Within ωB97M-V/SMD//B3LYP-D4, the aqueous cleavage of the Si-N bond of SiF3-NHSi(CH3)3 (a cluster model of SiCN) by water (helped by H3PO4) (3 further explicit waters, etchant at 1 mol/L, associative path) (remark: this method missed its lab check) is found to have an electronic energy of the entrance-channel complex relative to the separated-reactant asymptote of -34.8 kJ/mol, an Eel(TS1, Si-O formation) − Eel(separated reactants) of -29.9 kJ/mol, an electronic energy ΔE of the first intermediate (an adduct) with the separated reactants as zero of -40.9 kJ/mol, an electronic energy ΔE of the second TS (transfer of H) measured from the separated reactants of -43.8 kJ/mol, an electronic energy of the adduct intermediate IM2 with respect to the separated reactants of -91.0 kJ/mol and an electronic energy at the third saddle point (forming Si···O bond) with the separated reactants taken as zero of -75.3 kJ/mol. H3O⁺-mediated acidic hydrolysis of the Si-H bond of Si(SiH3)2(OH)-H in water (model of silicon) (3 additional explicit water molecules, 1 M etchant, direct pathway without adduct formation) was studied in ωB97M-V/SMD//B3LYP-D4 (remark: this method missed its lab check; probably too high, as the hydronium must stay beside the bond), where its electronic energy of the entrance-channel complex relative to the separated-reactant asymptote equals -33.0 kJ/mol, its E_rel(TS) vs. separated reactants, Si-O forming, Si-H breaking, 2 H transferred equals 64.3 kJ/mol and its electronic energy change from the isolated reactants to the product complex equals -73.1 kJ/mol. Ti-O bond breaking by HF(aq) plus H3O⁺(aq) in TiO2 modeled as a Ti(OH)3-OTi(OH)3 cluster (1 M pre-complexed etchant, +3 explicit H2O, new metal-ligand bond forms first) was studied in ωB97M-V/SMD//B3LYP-D4 (remark: this method missed its lab check; includes the metal's uptake of water; the metal may hold too few waters; forms with a further bridge, which can be much lower, were left out), where its electronic energy of the entrance-channel complex relative to the separated-reactant asymptote equals -135.7 kJ/mol and its electronic energy change from separated reactants to the intermediate in which the metal has gained a ligand other than water and the bond is still intact equals -177.2 kJ/mol. Within ωB97M-V/SMD//B3LYP-D4, aqueous Si–Si hydrolysis of the silicon model cluster Si(SiH3)(OH)2–SiH3 (without additional explicit water molecules, etchant 1 mol L⁻¹, direct path (no adduct)) (remark: this method missed its lab check) is found to have an electronic energy of the entrance-channel complex relative to the separated-reactant asymptote of -19.7 kJ/mol, an electronic energy of the transition state relative to the separated reactants (Si-O forms, Si-Si breaks and H transfer) of 102.9 kJ/mol and an electronic energy change from the isolated reactants to the product complex of -123.6 kJ/mol. Within ωB97M-V/SMD//B3LYP-D4, acid hydrolysis of the Si–N bond in the silicon nitride cluster model SiF3-N(SiH3)2 by H3O⁺ in aqueous solution (associative path, 1 extra explicit water, 1 M etchant) (remark: this method missed its lab check; with so few waters the separated reactants lie too high, so the etchant seems too reactive) is found to have an electronic energy of the entrance-channel complex relative to the separated-reactant asymptote of -14.3 kJ/mol, an Eel(TS1, Si-O formation) − Eel(separated reactants) of 19.1 kJ/mol, an electronic energy ΔE of the first intermediate (an adduct) with the separated reactants as zero of 7.2 kJ/mol, an electronic energy ΔE of the second TS (transfer of H) measured from the separated reactants of 24.7 kJ/mol, an electronic energy of the adduct intermediate IM2 with respect to the separated reactants of -23.9 kJ/mol and an electronic energy at the third saddle point (breaking Si···N bond, transfer of H) with the separated reactants taken as zero of -2.2 kJ/mol. the aqueous cleavage of the Si-H bond of Si(OH)-H on an edge of a ten-atom cage cut from silicon and capped with H, as on a (100) face (a cluster model of silicon) by acid hydrolysis with H3O⁺ (3 further explicit waters, etchant at 1 mol/L, direct path with no adduct) was studied in ωB97M-V/SMD//B3LYP-D4 (remark: this method missed its lab check; probably too high, as the hydronium must stay beside the bond), where its electronic energy of the entrance-channel complex relative to the separated-reactant asymptote equals -37.9 kJ/mol, its electronic energy of the transition state relative to the separated reactants (Si-O forms, Si-H breaks and H transfer) equals 64.4 kJ/mol and its electronic energy change from the isolated reactants to the product complex equals -79.3 kJ/mol. H3PO4-assisted hydrolysis of the Si–H bond of the silicon cluster model Si(SiH3)2(OH)-H in aqueous solution (with 3 extra explicit water molecules and 1 M etchant, via an associative route) was studied in ωB97M-V/SMD//B3LYP-D4 (remark: this method missed its lab check), where its electronic energy of the entrance-channel complex relative to the separated-reactant asymptote equals -37.9 kJ/mol, its electronic energy of the first transition state (Si–O bond formation with 2 hydrogen transfers) with respect to the isolated reactants equals 39.4 kJ/mol, its electronic energy ΔE of the first intermediate (an adduct) with the separated reactants as zero equals 26.9 kJ/mol, its electronic energy ΔE of the second TS (transfer of H) measured from the separated reactants equals 48.2 kJ/mol, its electronic energy of the adduct intermediate IM2 with respect to the separated reactants equals 41.0 kJ/mol and its electronic energy of the third transition state relative to the separated reactants (Si-H breaks and H transfer) equals 54.9 kJ/mol. Within ωB97M-V/SMD//B3LYP-D4, neutral Ge–Si bond hydrolysis in GeH2(SiH3)–SiH3 (SiGe cluster model) in water (direct mechanism in pure water, no adduct, 2 extra explicit H2O) (remark: this method missed its lab check) is found to have an electronic energy of the entrance-channel complex relative to the separated-reactant asymptote of -19.8 kJ/mol, an apparent electronic barrier ΔE‡ from the separated reactants, Ge-O forms, Ge-Si breaks and H transfer of 162.8 kJ/mol and an electronic energy change from the isolated reactants to the product complex of -7.3 kJ/mol. Within ωB97M-V/SMD//B3LYP-D4, HF2⁻ attack on SiH(SiH3)(OH)-H (a cluster representing silicon) with Si–H cleavage in water (with 3 extra explicit water molecules and 1 M etchant, via an associative route) (remark: this method missed its lab check) is found to have an electronic energy of the entrance-channel complex relative to the separated-reactant asymptote of -36.3 kJ/mol, an Eel(TS1, Si-F formation) − Eel(separated reactants) of -8.8 kJ/mol, an E_elec rel. to isolated reactants (INT, adduct) of -26.7 kJ/mol, an electronic energy of TS2 (Si–H bond cleavage and H transfer) relative to separated reactants of 0.2 kJ/mol and an electronic energy change from the isolated reactants to the product complex of -130.2 kJ/mol. Within ωB97M-V/SMD//B3LYP-D4, the oxidation of the Ge–Si bond in Ge(OH)3-SiH3 (a cluster model of SiGe) by aqueous H2O2 in the presence of F⁻ (extra explicit H2O: 3, etchant: 1 M and preassociated, oxidation: multistep) (remark: this method missed its lab check) is found to have an electronic energy of the entrance-channel complex relative to the separated-reactant asymptote of -56.1 kJ/mol, an Eel(TS1, Si-F formation) − Eel(separated reactants) of -25.5 kJ/mol, an electronic energy of the first intermediate relative to the separated reactants (with the bond whole) of -52.1 kJ/mol, a TS2 electronic energy (Ge-Si bond breaks, vs. free reactants) of -33.0 kJ/mol, an electronic energy of the second intermediate relative to the separated reactants (with the bond broken and nothing in its place) of -80.1 kJ/mol and an electronic energy of the third transition state relative to the separated reactants, Si-O forms and H transfer of -57.3 kJ/mol. N(CH3)4⁺-assisted Si–Ge cleavage by aqueous OH⁻ in the Si(OH)3-GeH3 model of SiGe (reactants plus 3 explicit H2O, preformed etchant complex conc. 1 M, associative mechanism) was studied in ωB97M-V/SMD//B3LYP-D4 (remark: this method missed its lab check), where its electronic energy of the entrance-channel complex relative to the separated-reactant asymptote equals -91.8 kJ/mol, its Eel(TS1, Si-O formation) − Eel(separated reactants) equals -46.9 kJ/mol, its electronic energy ΔE of the first intermediate (an adduct) with the separated reactants as zero equals -83.0 kJ/mol, its TS2 electronic energy (Si-Ge bond breaks, vs. free reactants) equals -79.5 kJ/mol, its relative electronic energy of the second intermediate (bond cleaved, new group at the center, separated reactants set to zero) equals -123.3 kJ/mol and its electronic energy of the hydrogen-transfer transition state (TS3) referenced to the infinitely separated reactants equals -88.2 kJ/mol. the aqueous oxidation of the Si-Sb bond of SiH2(OH)-SbH2 (a cluster model of antimony-doped silicon) by H2O2 with NH3 (3 further explicit waters, etchant at 1 mol/L, its parts already together, multistep oxidation) was studied in ωB97M-V/SMD//B3LYP-D4 (remark: this method missed its lab check), where its electronic energy of the entrance-channel complex relative to the separated-reactant asymptote equals -41.6 kJ/mol, its Eel(TS1, Si-O formation) − Eel(separated reactants) equals -15.7 kJ/mol, its electronic energy ΔE of the first intermediate (an adduct) with the separated reactants as zero equals -39.1 kJ/mol, its TS2 electronic energy (Si-Sb bond breaks, vs. free reactants) equals -36.0 kJ/mol, its relative electronic energy of the second intermediate (bond cleaved, new group at the center, separated reactants set to zero) equals -44.9 kJ/mol and its electronic energy of the third transition state relative to the separated reactants (Sb-O forms, O-O breaks and H transfer) equals -26.1 kJ/mol. Within ωB97M-V/SMD//B3LYP-D4, Si–O bond hydrolysis of Si(OH)2F-OH in water (neat H₂O, associative path, 3 added explicit H₂O) (remark: this method missed its lab check) is found to have an electronic energy of the entrance-channel complex relative to the separated-reactant asymptote of -44.0 kJ/mol, an Eel(TS1, Si-O formation) − Eel(separated reactants) of -21.2 kJ/mol, an electronic energy ΔE of the first intermediate (an adduct) with the separated reactants as zero of -30.2 kJ/mol, an electronic energy of the second transition state (2 hydrogen transfers) with respect to the isolated reactants of -1.0 kJ/mol, an electronic energy of the adduct intermediate IM2 with respect to the separated reactants of -16.2 kJ/mol and an electronic energy of the hydrogen-transfer transition state (TS3) referenced to the infinitely separated reactants of -16.9 kJ/mol. Within ωB97M-V/SMD//B3LYP-D4, the reaction of Si(OH)2F-OH with water, assisted by H3PO4, that cleaves its Si-O bond in aqueous solution (with 3 extra explicit water molecules and 1 M etchant, via an associative route) (remark: this method missed its lab check) is found to have an electronic energy of the entrance-channel complex relative to the separated-reactant asymptote of -49.4 kJ/mol, an Eel(TS1, Si-O formation) − Eel(separated reactants) of -29.7 kJ/mol, an electronic energy ΔE of the first intermediate (an adduct) with the separated reactants as zero of -35.4 kJ/mol, an electronic energy of the second transition state (2 hydrogen transfers) with respect to the isolated reactants of -10.9 kJ/mol, an electronic energy of the adduct intermediate IM2 with respect to the separated reactants of -16.0 kJ/mol and an electronic energy of the hydrogen-transfer transition state (TS3) referenced to the infinitely separated reactants of -18.6 kJ/mol. the cleavage of the Si–O bond by HF in water for the SiF3-OSi(OH)3 cluster model of SiO2 (with 4 extra explicit water molecules and 1 M etchant, via an associative route) was studied in ωB97M-V/SMD//B3LYP-D4 (remark: this method missed its lab check), where its electronic energy of the entrance-channel complex relative to the separated-reactant asymptote equals -50.5 kJ/mol, its electronic energy change from the isolated reactants to the first TS (silicon–fluorine bond formation and hydrogen transfer) equals -46.3 kJ/mol, its electronic energy ΔE of the first intermediate (an adduct) with the separated reactants as zero equals -88.9 kJ/mol, its E_elec of the Si–O bond-forming transition state TS2 relative to the sum of the isolated reactant energies equals -64.6 kJ/mol, its electronic energy of the adduct intermediate IM2 with respect to the separated reactants equals -88.9 kJ/mol and its electronic energy of the hydrogen-transfer transition state (TS3) referenced to the infinitely separated reactants equals -81.0 kJ/mol. aqueous-phase oxidation by peroxyacetic acid of the Si-Si bond in silicon modeled as a Si(OH)3-SiH2SiH3 cluster (reactants plus 3 explicit H2O, etchant conc. 1 M, multistep oxidative route) was studied in ωB97M-V/SMD//B3LYP-D4 (remark: this method missed its lab check), where its electronic energy of the entrance-channel complex relative to the separated-reactant asymptote equals -50.1 kJ/mol, its electronic energy change from the isolated reactants to the first TS (silicon–oxygen bond formation and hydrogen transfer) equals 3.4 kJ/mol, its E_elec rel. to isolated reactants (INT, adduct) equals -11.9 kJ/mol, its electronic energy of the second transition state relative to the separated reactants (Si-O forms, Si-Si breaks and O-O breaks) equals 4.8 kJ/mol and its electronic energy change from the isolated reactants to the product complex equals -599.9 kJ/mol. Within ωB97M-V/SMD//B3LYP-D4, cleavage of the Si-Si linkage in the Si cluster model SiH3-SiH3 by aqueous F⁻ (with 2 extra explicit water molecules and 1 M etchant, via an associative route) (remark: this method missed its lab check) is found to have an electronic energy of the entrance-channel complex relative to the separated-reactant asymptote of -19.7 kJ/mol, an Eel(TS1, Si-F formation) − Eel(separated reactants) of -12.0 kJ/mol, an electronic energy ΔE of the first intermediate (an adduct) with the separated reactants as zero of -15.3 kJ/mol, a relative electronic energy of the second intermediate (bond cleaved, new group at the center, separated reactants set to zero) of 30.1 kJ/mol, a relative electronic energy of the third intermediate, post-cleavage with a new group bonded to the central atom, referenced to the infinitely separated reactants of 14.9 kJ/mol and an electronic energy of TS4 (H transfer) relative to the separated reactants of 25.3 kJ/mol. Al–O bond scission in AlCl2(H2O)-OAl(OH)2(H2O), a molecular model of Al2O3, via acidic hydrolysis with H3O⁺ in water (microsolvated by 3 additional H2O, c(etchant) = 1 mol/L, bond hydrolysis) was studied in ωB97M-V/SMD//B3LYP-D4 (remark: this method missed its lab check; includes the metal's uptake of water; the metal may hold too few waters; forms with a further bridge, which can be much lower, were left out), where its electronic energy of the entrance-channel complex relative to the separated-reactant asymptote equals -141.1 kJ/mol, its ZPE-uncorrected electronic energy of the Al–O scission saddle point relative to the separated-reactant limit equals -98.9 kJ/mol and its electronic energy change from the isolated reactants to the product complex equals -112.7 kJ/mol. the aqueous oxidation of the Si-Si bond of SiH3-SiH3 (a cluster model of silicon) by H2O2 (6 further explicit waters, etchant at 1 mol/L, multistep oxidation) was studied in ωB97M-V/SMD//B3LYP-D4 (remark: this method missed its lab check), where its electronic energy of the entrance-channel complex relative to the separated-reactant asymptote equals -19.2 kJ/mol, its electronic energy of the first transition state (Si–O bond formation with 2 hydrogen transfers) with respect to the isolated reactants equals 55.2 kJ/mol, its E_elec rel. to isolated reactants (INT, adduct) equals 42.0 kJ/mol, its electronic energy of the second transition state relative to the separated reactants (Si-O forms, Si-Si breaks, O-O breaks and 2 H transfers) equals 83.0 kJ/mol and its electronic energy change from the isolated reactants to the product complex equals -524.5 kJ/mol. Within ωB97M-V/SMD//B3LYP-D4, Si nitride Si-N bond cleavage by H2PO4⁻ (Si(NHSiH3)F2-NHSiH3 cluster, aqueous phase) (with 3 extra explicit water molecules and 1 M etchant, via an associative route) (remark: this method missed its lab check) is found to have an electronic energy of the entrance-channel complex relative to the separated-reactant asymptote of -34.7 kJ/mol, an Eel(TS1, Si-O formation) − Eel(separated reactants) of -26.8 kJ/mol, an electronic energy ΔE of the first intermediate (an adduct) with the separated reactants as zero of -69.8 kJ/mol, an electronic energy of the second transition state (2 hydrogen transfers) with respect to the isolated reactants of -37.3 kJ/mol, an electronic energy of the adduct intermediate IM2 with respect to the separated reactants of -76.1 kJ/mol and a third-step (Si–N bond scission) transition-state electronic energy relative to the reactants at infinite separation of -52.8 kJ/mol. Within ωB97M-V/SMD//B3LYP-D4, wet-chemical scission of the hafnium silicate model compound SiF3–OHf(OH)3 at its Si–O linkage by F⁻ in aqueous medium (with 3 extra explicit water molecules and 1 M etchant, via an associative route) (remark: this method missed its lab check; includes the metal's uptake of water; the metal may hold too few waters; forms with a further bridge, which can be much lower, were left out) is found to have an electronic energy of the entrance-channel complex relative to the separated-reactant asymptote of -125.1 kJ/mol, an Eel(TS1, Si-F formation) − Eel(separated reactants) of -124.1 kJ/mol, an electronic energy ΔE of the first intermediate (an adduct) with the separated reactants as zero of -154.9 kJ/mol, an electronic energy of the second transition state (2 hydrogen transfers) with respect to the isolated reactants of -96.1 kJ/mol, an electronic energy of the adduct intermediate IM2 with respect to the separated reactants of -129.6 kJ/mol and an electronic energy of the third transition state relative to the separated reactants, Si-O forms and H transfer of -113.0 kJ/mol. the aqueous cleavage of the Ge-Ge bond of GeH3-GeH3 (a cluster model of germanium) by HF with H3O⁺ (3 extra explicit H2O, [preassociated etchant] = 1 M, direct route, no adduct) was studied in ωB97M-V/SMD//B3LYP-D4 (remark: this method missed its lab check), where its electronic energy of the entrance-channel complex relative to the separated-reactant asymptote equals -21.7 kJ/mol, its electronic energy of the transition state relative to the separated reactants (Ge-F forms, Ge-Ge breaks and 3 H transfers) equals 125.8 kJ/mol and its electronic energy change from the isolated reactants to the product complex equals -28.6 kJ/mol.